Calculations on C20H10O18Sm2 (P-1) with r2SCAN+rVV10 shifted to the HSE06 gap (remark: 4f levels left out) yield an onset of direct absorption at 1 per μm of 3.81 eV, a calculated onset above band gap of 0.02 eV, an onset of direct absorption at 10 per μm of 3.85 eV, a direct absorption at 589 nm of 0.00 per μm and an efficiency of an ideal solar cell 0.5 μm thick by direct absorption of 0.2 %.